Relaxed structures from a DFT study of Zn on Ga's site at the perfect basal screw dislocation in GaN (P63mc)

They can include metastable forms and reference structures, such as a clean host or a free molecule. Learned potentials proposed many of the starting structures, and made any amorphous part.

The defect in the perfect supercell (Ga287N288Zn, charge -1), relaxed in r2SCAN:
576
Lattice="16.5425 -15.5511 0 16.5425 15.5511 0 0 0 12.7345" pbc="T T T"
Ga 14.711 -12.969 -0.001
N 14.703 -11.009 -0.001
N 20.23 -10.997 -0.001
Ga 18.381 -10.387 -0.001
Ga 9.188 -7.78 -0.001
Ga 14.703 -7.782 -0.001
Ga 20.218 -7.787 -0.001
N 9.189 -5.827 -0.001
N 25.735 -5.827 -0.001
Ga 3.676 -2.577 -0.001
N 3.747 -0.665 -0.001
N 31.244 -0.643 -0.001
Zn 1.839 0.004 -0.001
Ga 3.663 2.584 -0.001
N 9.194 4.54 -0.001
Ga 9.192 7.77 -0.001
Ga 14.707 7.77 -0.001
Ga 20.217 7.771 -0.001
N 14.705 9.718 -0.001
N 20.219 9.719 -0.001
Ga 12.871 10.365 -0.001
Ga 18.381 10.373 -0.001
N 18.381 12.313 -0.001
Ga 14.711 12.958 -0.001
N 15.621 -13.6 1.592
Ga 17.469 -12.967 1.578
N 11.945 -11.01 1.591
N 17.456 -10.997 1.599
Ga 15.624 -10.373 1.591
Ga 21.139 -10.373 1.59
N 10.107 -8.419 1.591
N 15.62 -8.415 1.591
N 21.141 -8.415 1.592
Ga 11.946 -7.781 1.59
Ga 17.462 -7.787 1.589
Ga 22.978 -7.782 1.591
N 6.434 -5.83 1.591
N 11.946 -5.827 1.591
N 17.461 -5.829 1.591
N 22.978 -5.827 1.591
Ga 10.107 -5.188 1.59
Ga 15.623 -5.192 1.591
Ga 21.139 -5.192 1.59
Ga 26.655 -5.188 1.591
N 4.597 -3.244 1.595
N 10.109 -3.235 1.59
N 15.624 -3.237 1.591
N 21.138 -3.237 1.59
N 26.652 -3.235 1.591
Ga 6.427 -2.591 1.591
Ga 11.946 -2.597 1.59
Ga 17.462 -2.6 1.59
Ga 22.977 -2.599 1.59
Ga 28.494 -2.595 1.59
N 0.885 -0.665 1.648
N 6.449 -0.642 1.599
N 11.95 -0.644 1.591
N 17.462 -0.646 1.59
N 22.975 -0.645 1.59
N 28.486 -0.642 1.59
Ga 4.59 -0.01 1.577
Ga 10.109 -0.005 1.591
Ga 15.624 -0.007 1.59
Ga 21.138 -0.007 1.59
Ga 26.653 -0.005 1.59
Ga 32.182 -0.01 1.593
N 10.112 1.949 1.591
N 15.624 1.946 1.59
N 21.137 1.946 1.591
N 26.65 1.949 1.591
N 4.6 1.951 1.591
Ga 6.429 2.584 1.59
Ga 11.948 2.586 1.59
Ga 17.462 2.584 1.59
Ga 22.976 2.586 1.59
Ga 28.492 2.586 1.59
N 6.438 4.542 1.592
N 11.95 4.539 1.591
N 17.462 4.536 1.591
N 22.975 4.538 1.591
Ga 10.111 5.178 1.59
Ga 15.625 5.178 1.591
Ga 21.137 5.178 1.59
Ga 26.651 5.178 1.59
N 10.112 7.132 1.591
N 15.625 7.128 1.591
N 21.137 7.128 1.591
Ga 11.95 7.771 1.59
Ga 17.463 7.772 1.59
Ga 22.974 7.771 1.59
N 11.95 9.723 1.591
N 17.463 9.719 1.59
Ga 15.626 10.364 1.59
Ga 21.135 10.364 1.59
N 15.619 12.307 1.59
Ga 17.462 12.974 1.591
N 18.38 -13.6 3.184
Ga 14.708 -12.968 3.179
N 14.701 -11.009 3.184
N 20.22 -11.009 3.183
Ga 12.866 -10.374 3.183
Ga 18.38 -10.374 3.182
N 12.864 -8.418 3.183
N 18.382 -8.415 3.184
N 23.898 -8.418 3.183
Ga 9.188 -7.78 3.182
Ga 14.704 -7.782 3.182
Ga 20.22 -7.782 3.183
N 9.189 -5.827 3.183
N 14.703 -5.827 3.183
N 20.22 -5.826 3.183
N 25.735 -5.827 3.182
Ga 7.349 -5.186 3.182
Ga 12.865 -5.19 3.182
Ga 18.381 -5.192 3.182
Ga 23.897 -5.189 3.182
N 7.354 -3.236 3.183
N 12.866 -3.236 3.182
N 18.381 -3.237 3.182
N 23.896 -3.236 3.183
N 29.408 -3.236 3.183
Ga 3.674 -2.593 3.179
Ga 9.188 -2.595 3.183
Ga 14.704 -2.599 3.182
Ga 20.219 -2.6 3.182
Ga 25.735 -2.597 3.182
N 3.679 -0.642 3.184
N 9.197 -0.643 3.185
N 14.706 -0.645 3.182
N 20.218 -0.646 3.182
N 25.731 -0.643 3.182
N 31.232 -0.641 3.189
Ga 1.829 -0.01 3.169
Ga 7.355 -0.004 3.184
Ga 12.867 -0.006 3.182
Ga 18.381 -0.008 3.182
Ga 23.895 -0.006 3.182
Ga 29.407 -0.004 3.184
N 12.868 1.947 3.182
N 18.381 1.945 3.182
N 23.893 1.947 3.182
N 7.357 1.951 3.184
N 29.405 1.951 3.183
Ga 3.673 2.582 3.177
Ga 9.191 2.587 3.183
Ga 14.705 2.586 3.182
Ga 20.219 2.585 3.182
Ga 25.733 2.586 3.182
N 9.194 4.541 3.183
N 14.706 4.538 3.183
N 20.219 4.537 3.182
N 25.731 4.54 3.182
Ga 7.354 5.177 3.182
Ga 12.868 5.179 3.182
Ga 18.381 5.178 3.182
Ga 23.894 5.178 3.182
N 12.868 7.131 3.182
N 18.381 7.128 3.183
N 23.893 7.131 3.183
Ga 9.193 7.77 3.182
Ga 14.707 7.771 3.182
Ga 20.218 7.77 3.182
N 14.706 9.721 3.183
N 20.219 9.718 3.183
Ga 12.87 10.365 3.182
Ga 18.381 10.365 3.182
N 18.384 12.307 3.186
Ga 14.709 12.96 3.179
N 15.622 -13.602 4.774
Ga 17.464 -12.967 4.77
N 11.944 -11.01 4.775
N 17.461 -11.009 4.776
Ga 15.624 -10.376 4.774
Ga 21.137 -10.375 4.773
N 10.107 -8.419 4.774
N 15.623 -8.418 4.774
N 21.14 -8.418 4.775
Ga 11.946 -7.781 4.774
Ga 17.462 -7.783 4.774
Ga 22.977 -7.782 4.774
N 6.432 -5.828 4.774
N 11.946 -5.827 4.774
N 17.461 -5.827 4.774
N 22.977 -5.827 4.774
Ga 10.107 -5.188 4.774
Ga 15.623 -5.191 4.774
Ga 21.139 -5.191 4.774
Ga 26.655 -5.188 4.774
N 4.596 -3.235 4.775
N 10.11 -3.235 4.774
N 15.624 -3.236 4.774
N 21.138 -3.236 4.774
N 26.652 -3.235 4.774
Ga 6.431 -2.594 4.773
Ga 11.947 -2.597 4.774
Ga 17.462 -2.6 4.774
Ga 22.977 -2.598 4.774
Ga 28.493 -2.595 4.774
N 0.921 -0.641 4.785
N 6.437 -0.642 4.775
N 11.951 -0.644 4.775
N 17.462 -0.646 4.774
N 22.974 -0.645 4.774
N 28.483 -0.642 4.776
Ga 4.592 -0.005 4.769
Ga 10.111 -0.005 4.775
Ga 15.624 -0.007 4.774
Ga 21.137 -0.007 4.774
Ga 26.651 -0.005 4.775
Ga 32.169 -0.008 4.771
N 10.113 1.949 4.775
N 15.625 1.946 4.774
N 21.137 1.946 4.774
N 26.649 1.949 4.775
N 4.597 1.951 4.774
Ga 6.432 2.586 4.773
Ga 11.949 2.587 4.774
Ga 17.462 2.585 4.774
Ga 22.975 2.586 4.774
Ga 28.49 2.587 4.774
N 6.436 4.542 4.774
N 11.95 4.54 4.774
N 17.462 4.537 4.774
N 22.975 4.538 4.774
Ga 10.111 5.179 4.774
Ga 15.625 5.178 4.774
Ga 21.137 5.178 4.774
Ga 26.651 5.179 4.774
N 10.113 7.132 4.774
N 15.625 7.129 4.774
N 21.137 7.129 4.775
Ga 11.95 7.772 4.774
Ga 17.463 7.771 4.774
Ga 22.974 7.772 4.774
N 11.949 9.724 4.774
N 17.462 9.72 4.775
Ga 15.627 10.367 4.773
Ga 21.135 10.366 4.773
N 15.625 12.316 4.774
Ga 17.466 12.961 4.771
N 18.382 -13.598 6.366
Ga 14.707 -12.967 6.366
N 14.702 -11.01 6.366
N 20.22 -11.009 6.366
Ga 12.866 -10.374 6.366
Ga 18.38 -10.376 6.366
N 12.865 -8.419 6.366
N 18.381 -8.418 6.366
N 23.898 -8.418 6.366
Ga 9.188 -7.78 6.366
Ga 14.704 -7.783 6.366
Ga 20.22 -7.783 6.366
N 9.189 -5.827 6.366
N 14.703 -5.828 6.366
N 20.22 -5.827 6.366
N 25.735 -5.827 6.366
Ga 7.349 -5.186 6.366
Ga 12.865 -5.19 6.366
Ga 18.381 -5.191 6.366
Ga 23.897 -5.19 6.366
N 7.353 -3.235 6.366
N 12.867 -3.236 6.366
N 18.381 -3.236 6.366
N 23.895 -3.236 6.366
N 29.41 -3.234 6.366
Ga 3.675 -2.593 6.366
Ga 9.189 -2.596 6.366
Ga 14.704 -2.599 6.366
Ga 20.219 -2.599 6.366
Ga 25.734 -2.597 6.366
N 3.68 -0.641 6.366
N 9.193 -0.643 6.366
N 14.707 -0.645 6.366
N 20.219 -0.645 6.366
N 25.729 -0.644 6.366
N 31.244 -0.642 6.366
Ga 1.839 -0.003 6.366
Ga 7.351 -0.004 6.366
Ga 12.868 -0.006 6.366
Ga 18.381 -0.008 6.366
Ga 23.893 -0.006 6.366
Ga 29.41 -0.005 6.366
N 12.869 1.948 6.366
N 18.381 1.945 6.366
N 23.893 1.947 6.366
N 29.407 1.95 6.366
N 7.355 1.95 6.366
Ga 3.676 2.585 6.366
Ga 9.191 2.587 6.366
Ga 14.706 2.586 6.366
Ga 20.219 2.585 6.366
Ga 25.732 2.587 6.366
N 9.193 4.541 6.366
N 14.707 4.538 6.366
N 20.218 4.537 6.366
N 25.73 4.54 6.366
Ga 7.353 5.178 6.366
Ga 12.869 5.179 6.366
Ga 18.381 5.178 6.366
Ga 23.893 5.179 6.366
N 12.869 7.132 6.366
N 18.381 7.129 6.366
N 23.893 7.131 6.366
Ga 9.193 7.771 6.366
Ga 14.707 7.773 6.366
Ga 20.218 7.772 6.366
N 14.706 9.724 6.366
N 20.219 9.722 6.366
Ga 12.87 10.365 6.366
Ga 18.38 10.366 6.366
N 18.381 12.315 6.366
Ga 14.709 12.958 6.366
N 0.921 -0.641 7.947
N 15.622 -13.602 7.957
Ga 17.464 -12.967 7.962
N 11.944 -11.01 7.957
N 17.461 -11.009 7.956
Ga 15.624 -10.376 7.958
Ga 21.137 -10.375 7.959
N 10.107 -8.419 7.958
N 15.623 -8.418 7.958
N 21.14 -8.418 7.957
Ga 11.946 -7.781 7.958
Ga 17.462 -7.783 7.958
Ga 22.977 -7.782 7.958
N 6.433 -5.828 7.958
N 11.946 -5.827 7.958
N 17.461 -5.827 7.957
N 22.977 -5.827 7.958
Ga 10.107 -5.188 7.958
Ga 15.623 -5.191 7.958
Ga 21.139 -5.191 7.958
Ga 26.655 -5.188 7.958
N 4.596 -3.235 7.957
N 10.11 -3.235 7.957
N 15.624 -3.236 7.958
N 21.138 -3.236 7.957
N 26.652 -3.235 7.957
Ga 6.431 -2.594 7.958
Ga 11.947 -2.597 7.958
Ga 17.462 -2.6 7.958
Ga 22.977 -2.598 7.958
Ga 28.493 -2.595 7.958
N 6.437 -0.642 7.957
N 11.951 -0.644 7.957
N 17.462 -0.646 7.958
N 22.974 -0.645 7.958
N 28.483 -0.642 7.956
Ga 4.592 -0.005 7.963
Ga 10.111 -0.005 7.957
Ga 15.624 -0.007 7.958
Ga 21.137 -0.007 7.958
Ga 26.651 -0.005 7.957
Ga 32.17 -0.008 7.961
N 10.113 1.949 7.957
N 15.625 1.946 7.958
N 21.137 1.946 7.958
N 26.649 1.949 7.957
N 4.597 1.951 7.958
Ga 6.432 2.586 7.958
Ga 11.949 2.587 7.957
Ga 17.462 2.585 7.958
Ga 22.975 2.586 7.958
Ga 28.49 2.587 7.958
N 6.436 4.542 7.957
N 11.95 4.54 7.957
N 17.462 4.537 7.958
N 22.975 4.538 7.958
Ga 10.111 5.179 7.958
Ga 15.625 5.178 7.958
Ga 21.137 5.178 7.958
Ga 26.651 5.179 7.958
N 10.113 7.132 7.957
N 15.625 7.129 7.957
N 21.137 7.129 7.957
Ga 11.95 7.772 7.958
Ga 17.463 7.771 7.958
Ga 22.974 7.772 7.958
N 11.949 9.724 7.958
N 17.462 9.72 7.957
Ga 15.627 10.367 7.959
Ga 21.135 10.366 7.959
N 15.624 12.316 7.959
Ga 17.466 12.961 7.961
N 18.381 -13.599 9.548
N 14.701 -11.009 9.548
N 20.22 -11.009 9.549
Ga 12.866 -10.374 9.549
Ga 18.38 -10.373 9.55
N 12.864 -8.418 9.549
N 18.382 -8.415 9.548
N 23.898 -8.418 9.549
Ga 9.188 -7.78 9.55
Ga 14.704 -7.782 9.55
Ga 20.22 -7.782 9.549
N 9.189 -5.827 9.549
N 14.703 -5.827 9.549
N 20.22 -5.826 9.549
N 25.735 -5.827 9.55
Ga 12.865 -5.19 9.55
Ga 23.897 -5.19 9.55
N 7.354 -3.236 9.549
N 12.866 -3.236 9.55
N 18.381 -3.237 9.55
N 23.896 -3.236 9.549
N 29.408 -3.236 9.549
Ga 9.188 -2.595 9.549
Ga 14.704 -2.599 9.55
Ga 20.219 -2.6 9.55
Ga 25.735 -2.597 9.55
N 3.679 -0.643 9.548
N 9.197 -0.643 9.547
N 14.706 -0.645 9.55
N 20.218 -0.646 9.55
N 25.731 -0.643 9.55
N 31.232 -0.641 9.543
Ga 7.355 -0.004 9.548
Ga 12.867 -0.006 9.55
Ga 18.381 -0.008 9.55
Ga 23.895 -0.006 9.55
Ga 29.407 -0.004 9.548
N 12.868 1.947 9.549
N 18.381 1.945 9.55
N 23.893 1.947 9.549
N 7.357 1.951 9.548
N 29.405 1.951 9.549
Ga 9.191 2.587 9.549
Ga 14.705 2.586 9.55
Ga 20.219 2.585 9.55
Ga 25.733 2.586 9.55
N 9.194 4.541 9.549
N 14.706 4.538 9.549
N 20.219 4.537 9.55
N 25.731 4.54 9.55
Ga 7.354 5.177 9.55
Ga 12.868 5.178 9.55
Ga 18.381 5.178 9.55
Ga 23.894 5.178 9.55
N 12.868 7.131 9.55
N 18.381 7.128 9.549
N 23.893 7.131 9.549
Ga 9.193 7.77 9.55
Ga 14.707 7.771 9.55
Ga 20.218 7.77 9.55
N 14.706 9.721 9.549
N 20.219 9.718 9.549
Ga 12.87 10.365 9.55
N 18.384 12.307 9.547
Ga 14.708 -12.968 9.553
Ga 7.349 -5.186 9.55
Ga 18.381 -5.192 9.55
Ga 3.674 -2.593 9.553
Ga 1.829 -0.01 9.563
Ga 3.673 2.582 9.555
Ga 18.381 10.365 9.551
Ga 14.709 12.96 9.554
N 15.621 -13.6 11.139
N 11.945 -11.01 11.141
N 17.456 -10.997 11.133
Ga 15.624 -10.373 11.14
Ga 21.139 -10.373 11.142
N 10.107 -8.419 11.141
N 15.62 -8.415 11.141
N 21.141 -8.415 11.139
Ga 11.946 -7.781 11.141
Ga 17.462 -7.787 11.143
Ga 22.978 -7.782 11.141
N 6.434 -5.83 11.141
N 11.946 -5.827 11.141
N 17.461 -5.829 11.141
N 22.978 -5.827 11.141
Ga 10.107 -5.188 11.142
Ga 15.623 -5.192 11.141
Ga 21.139 -5.192 11.142
Ga 26.655 -5.188 11.141
N 4.597 -3.244 11.137
N 10.109 -3.235 11.141
N 15.624 -3.237 11.141
N 21.138 -3.237 11.141
N 26.652 -3.235 11.141
Ga 6.427 -2.591 11.141
Ga 11.946 -2.597 11.141
Ga 17.462 -2.6 11.142
Ga 22.977 -2.599 11.141
Ga 28.494 -2.595 11.142
N 0.885 -0.665 11.084
N 6.449 -0.642 11.132
N 11.95 -0.644 11.141
N 17.462 -0.646 11.141
N 22.975 -0.645 11.141
N 28.486 -0.642 11.142
Ga 10.109 -0.005 11.141
Ga 15.624 -0.007 11.141
Ga 21.138 -0.007 11.141
Ga 26.653 -0.005 11.142
Ga 32.182 -0.01 11.139
N 10.112 1.949 11.141
N 15.624 1.946 11.141
N 21.137 1.946 11.141
N 26.65 1.949 11.141
N 4.6 1.951 11.141
Ga 6.429 2.584 11.142
Ga 11.948 2.586 11.141
Ga 17.462 2.584 11.141
Ga 22.976 2.586 11.141
Ga 28.492 2.586 11.142
N 6.438 4.542 11.14
N 11.95 4.539 11.141
N 17.462 4.536 11.141
N 22.975 4.538 11.141
Ga 10.111 5.178 11.142
Ga 15.625 5.178 11.141
Ga 21.137 5.178 11.142
Ga 26.651 5.178 11.142
N 10.112 7.132 11.141
N 15.625 7.128 11.141
N 21.137 7.128 11.142
Ga 11.95 7.771 11.142
Ga 17.463 7.772 11.142
Ga 22.974 7.771 11.142
N 11.95 9.723 11.141
N 17.463 9.719 11.142
Ga 15.626 10.364 11.142
Ga 21.135 10.364 11.142
N 15.619 12.307 11.142
Ga 17.462 12.974 11.141
Ga 17.469 -12.967 11.154
Ga 4.59 -0.01 11.155
N 18.381 -13.524 12.733
Ga 12.868 -10.374 12.733
N 12.864 -8.418 12.733
N 18.381 -8.421 12.733
N 23.898 -8.418 12.733
N 14.703 -5.826 12.733
N 20.22 -5.829 12.733
Ga 7.349 -5.186 12.733
Ga 12.865 -5.189 12.733
Ga 18.381 -5.193 12.733
Ga 23.897 -5.189 12.733
N 7.351 -3.235 12.733
N 12.866 -3.236 12.733
N 18.381 -3.238 12.733
N 23.896 -3.236 12.733
N 29.408 -3.236 12.733
Ga 9.186 -2.595 12.733
Ga 14.704 -2.599 12.733
Ga 20.219 -2.6 12.733
Ga 25.735 -2.597 12.733
N 9.194 -0.643 12.733
N 14.705 -0.645 12.733
N 20.219 -0.646 12.733
N 25.731 -0.644 12.733
Ga 7.348 -0.008 12.733
Ga 12.866 -0.006 12.733
Ga 18.381 -0.008 12.733
Ga 23.895 -0.006 12.733
Ga 29.416 -0.005 12.733
N 7.355 1.949 12.733
N 12.868 1.947 12.733
N 18.381 1.945 12.733
N 23.893 1.947 12.733
N 29.407 1.95 12.733
Ga 9.189 2.585 12.733
Ga 14.705 2.585 12.733
Ga 20.219 2.585 12.733
Ga 25.733 2.586 12.733
N 14.706 4.537 12.733
N 20.219 4.536 12.733
N 25.731 4.54 12.733
Ga 7.353 5.177 12.733
Ga 12.868 5.178 12.733
Ga 18.381 5.177 12.733
Ga 23.894 5.178 12.733
N 12.868 7.13 12.733
N 18.381 7.127 12.733
N 23.894 7.13 12.733
